First-principles data

When monoclinic ZrTaVSi6 (zirconium tantalum vanadium silicide) [P2] is calculated with GGA-PBEsol, the bulk modulus is 171 GPa.
When monoclinic BiSb3In4O12 [Pm] is calculated with GGA-PBEsol, the longitudinal speed of sound in a polycrystal is 5.165 km/s, the transverse speed of sound in a polycrystal is 2.699 km/s and the elastic Debye temperature is 378.5 K.
When monoclinic SbPTeSe2 [Cm] is calculated with rVV10, the volume is 28.3 Å³/atom.
We ran vdW-DF3-opt1 on orthorhombic intermetallic Pd2Cd5Ag [Cmmm] and found that its density of states within about 0.2 eV of the Fermi level is 0.319 states/eV per atom.